LaYAlGa [I-4m2] by revTPSS (remark: doubtful: it includes the strain energy of another functional's geometry) → excess enthalpy over a mechanical mixture of Fm3̄m LaYAl₂ and Fm3̄m LaYGa₂ 10.66 meV/atom